First-principles data

* tetragonal AgZn₂InTe₄ (I4̄): r2SCAN+rVV10 B0 49 GPa
* rhombohedral ordered Ta₁.₅Nb₁.₅Sn (R32): r2SCAN meta-GGA E_form -0.15 eV atom⁻¹
* indium(III) phosphide, wavelength: 670, thickness: 2000, diameter: 20, bias: 3, gap: HSE06, bands: semilocal, shift: 0.35: a photodiode's simulation (drift-diffusion from r2SCAN and HSE06, with an input set by hand) (remark: with an input set by hand) bandwidth (BW) as a photodiode 32.24 GHz, QE at 670 nm 98 %, efficiency-bandwidth product 31.74 GHz, J_sat 4446.2 A/cm²
* cubic LuCoTe (F4̄3m), temperature: 300, bands: hse06, carriers: holes, doping: 19: strained cells' levels (r2SCAN, without spin-orbit coupling) hole deformation potential 2.1 eV
* tetragonal LuZrHgTl₅ (113) (P4/mmm): r2SCAN meta-GGA work function 3.89 eV
* ThRhSb (F-43m), temperature: 900, bands: hse06, carriers: holes, doping: 19: r2SCAN's bands fitted to HSE06's (with spin-orbit coupling) SOC-included HSE06 gap of the input bands 1.15 eV
* ZnSnN2 (Pmc21): r2SCAN meta-GGA net magnetic moment μ 0.00 μ_B/atom
* monoclinic TlPbCuSiO₄ (P2₁): r2SCAN+U ρ_calc 7.13 g cm⁻³, energy relative to competing phases 40 meV per atom
* rhombohedral GaSbI₆ (R3̄): HSE06+D3 net magnetic moment μ 0.00 μ_B/atom
* hexagonal Ca₅As₃ (P6₃/mcm): r2SCAN meta-GGA (remark: the magnetic order is undecided) net magnetic moment μ 0.12 μ_B/atom
* cubic Ba₂CeMnO₆ (Fm3̄m): r2SCAN meta-GGA ρ_calc 6.60 g cm⁻³, energy relative to competing phases 17 meV per atom, cohesive energy 5.85 eV atom⁻¹
* orthorhombic V₂BeSi₃ (131) (C222₁): r2SCAN meta-GGA surface energy per unit area 2.14 J/m²
* hexagonal CsNiO₂ (P622): r2SCAN+U net magnetic moment μ 0.00 μ_B/atom
* monoclinic CsLaSiO₄ (P2₁/c): r2SCAN meta-GGA computed VBM–CBM gap 4.97 eV
* trigonal LiLuMg₁₈Se₁₆S₄ (P3m1): r2SCAN+rVV10 mean atomic volume 20.1 Å³/atom
* monoclinic Pb₅Bi₂Te₈ (C2/m): r2SCAN+rVV10 G 25 GPa, Young's modulus E 63 GPa